DFT-r2SCAN predicts that tin-119 Mössbauer spectra of Ba2Pt4ZnSn3 in P-4m2 has a mean IS (vs. CaSnO3 or SnO2) of 1.78 mm/s.

DFT-r2SCAN predicts that the 119Sn Mössbauer spectrum of YCo2Sn2 in P21/m has a mean IS (vs. CaSnO3 or SnO2) of 1.65 mm/s.

DFT-r2SCAN gives tin-119 Mössbauer spectra of Sc2NiSn6 in Cmmm a mean IS (vs. CaSnO3 or SnO2) of 2.05 mm/s.

r2SCAN+rVV10 gives tin-119 Mössbauer spectra of AgSn3Se6 in R3 a mean IS (vs. CaSnO3 or SnO2) of 1.96 mm/s.

DFT-r2SCAN predicts that tin-119 Mössbauer spectra of AgSn5As4 in I4/mmm has a mean IS (vs. CaSnO3 or SnO2) of 2.57 mm/s.

DFT-r2SCAN gives tin-119 Mössbauer spectra of ScTaPt2Sn2 in Pmn21 a mean IS (vs. CaSnO3 or SnO2) of 1.46 mm/s.

DFT-r2SCAN gives tin-119 Mössbauer spectra of Hf4VSn3 in I4/mcm a mean IS (vs. CaSnO3 or SnO2) of 1.56 mm/s.

DFT-r2SCAN gives tin-119 Mössbauer spectra of TiNb3Sn2B2 in P3m1 a mean IS (vs. CaSnO3 or SnO2) of 1.98 mm/s.